Simulation summary

Crystal	Case	Method	Remark	Quadrupole coupling C_Q of ¹⁷O [MHz]
InGaZnO4 with an amorphous structure	O atom (bonded to 2 In, 1 Ga and 1 Zn; 3.76 Å from the defect) at interstitial H (charge -1; as a hydroxyl; nearest metals Ga at 2.6 Å, Zn at 2.6 Å, Zn at 2.7 Å, In at 3.0 Å and Ga at 3.2 Å)	LAK on r²SCAN geometries	such values missed their lab check; a learned potential made the glass; it may ionize in a larger cell; metals trap two of the electrons, and in HSE06 such forms are almost never as stable as charge +1; includes a lasting rearrangement of the glass	-2.66